Compound  Space group  System  Functional  Result
In2Ga3As3S3  Pmm2  -  an optimally tuned hybrid with spin-orbit coupling  calculated bandgap energy 2.0 eV
(100) tetragonal ordered MgTe₀.₈S₀.₂ surface  I-4m2  -  r2SCAN+rVV10  surface energy 0.5 J/m²
rhombohedral PrGa₃(BO₃)₄  R32  -  r²SCAN  largest principal value of the r2SCAN BTE lattice thermal conductivity tensor at 300 K 5.29 W/(m·K); increase in κL from natural abundance to isotopically pure at 300 K in r2SCAN 1.08 %
VCo  Pm-3m  (111) surface  r²SCAN  surface energy 3.1 J/m²